Computed values

Al2YBiO6 (Cm); WC (remark: doubtful: it includes the strain energy of another functional's geometry); energy of mixing from AlBiO3 and AlYO3 in the C2/m structure 14.02 meV/atom